As2 Cu2 K1 Na1 Rb2 (Pm, no. 6) | GGA-PBEsol | K0 21 GPa
CuPdCo8Ni (Cm) | EAM (force field) | K0 168 GPa
intermetallic ZrTiTa12W2 (Fm-3, no. 202) | PET-MAD-S 1.6 (machine-learned potential) | K0 162 GPa
titanium aluminum niobium carbide (TiAlNb2C4) (C2/m, no. 12) | PET-OMat-S (machine-learned potential) | K0 244 GPa
intermetallic Nb3Ni (Pm-3n, no. 223) | r2SCAN meta-GGA | K0 191 GPa
Cu2HgIn2S5 (Cm) | GGA-PBEsol | K0 72 GPa
Cl1 O2 Sb1 Sn1 (Cmcm, no. 63) | GGA-PBEsol | K0 61 GPa
Ta3NbS10 (P1) | PET-OMAD-S (machine-learned potential) | K0 44 GPa
palladium nickel nitride (Pd2Ni6N) (Fm-3m, no. 225) | SevenNet-l3i5 (machine-learned potential) | K0 203 GPa
intermetallic PdFe2Cu2Ni2 (P-1, no. 2) | EAM (force field) | K0 138 GPa
Au1 C2 Si1 Ta4 (P-6m2, no. 187) | MACE-MPA-0 (machine-learned potential) | K0 207 GPa
vanadium molybdenum carbide (VMoC) (P3m1, no. 156) | SOGGA11 | K0 223 GPa
magnesium zinc telluride (MgZnTe2) (Pmn2_1, no. 31) | PET-OMAD-S+D3(BJ) (machine-learned potential) | K0 45 GPa
FeNb2O6 (C2/m) | SevenNet-0 (machine-learned potential) | K0 112 GPa
tungsten rhenium selenide (WReSe4) (Pmmn, no. 59) | rVV10 | K0 47 GPa
lutetium scandium germanide (LuScGe2) (Pm, no. 6) | PET-OMat-S (machine-learned potential) | K0 85 GPa
IrPdGe2 (Pmn21) | GGA-PBEsol | K0 176 GPa
potassium rubidium uranium oxide (KRbU2O6) (Fm-3m, no. 225) | r2SCAN meta-GGA | K0 145 GPa
rubidium tin zinc telluride (Rb2SnZn2Te4) (C2/m, no. 12) | PET-MAD-S 1.6 (machine-learned potential) | K0 21 GPa
Cd3 Hg1 S2 Se2 (Amm2, no. 38) | GGA-PBEsol | K0 56 GPa
ZrTiTa2Ge2 (Cmcm) | PET-OMat-S (machine-learned potential) | K0 144 GPa
intermetallic SrAg2Zn (R3m, no. 160) | GGA-PBEsol | K0 46 GPa
intermetallic Ti5CuAl4 (P4/mmm, no. 123) | GGA-PBEsol | K0 124 GPa
zirconium gallium antimonide (Zr6GaSb2) (P-62m, no. 189) | PET-MAD-S 1.6 (machine-learned potential) | K0 104 GPa
InGaS2 (P21/m) | GGA-PBEsol | K0 17 GPa
intermetallic Sc8Ag4Zn3Cd (Fmm2, no. 42) | PET-OMat-S (machine-learned potential) | K0 75 GPa
palladium nickel antimonide (Pd2NiSb6) (P-31m, no. 162) | MACE-MPA-0 (machine-learned potential) | K0 77 GPa
Cs2Na4CuAgO4 (Cmmm) | MACE-MPA-0+D3(BJ) (machine-learned potential) | K0 37 GPa
Ca1 Cd2 O6 Te1 (R3, no. 146) | GGA-PBEsol | K0 124 GPa
AlGa2B3N6 (P31m) | PET-OMat-S (machine-learned potential) | K0 232 GPa
silver copper aluminum selenide (AgCuAl2Se4) (Amm2, no. 38) | GGA-PBEsol | K0 67 GPa
Rb3TaS2Se2 (Fmm2) | GGA-PBEsol | K0 17 GPa